Simulation summary

| formula | space group | functional | average volume per atom [Å³ per atom] |
|---|---|---|---|
| Cl6Ge2HgTl2 | P-1 | r2SCAN+rVV10 | 29 |
| PRbSe4Tl | P2_1/m | r2SCAN+rVV10 | 30 |